compound	functional	remark	Eth (thermochemical, 0 K) [eV]
gas-phase ion-pair formation e⁻ + SiMe → Si⁺ + CH3⁻ + e⁻	B2GP-PLYP-D3(BJ)//ωB97X-D3(BJ)	not checked against measurements	10.94
the gas-phase dissociative electron attachment e⁻ + SiCl3(NMe2) → SiCl3⁻ + NMe2	r2SCAN-D4//ωB97X-D3(BJ)	not checked against measurements	1.08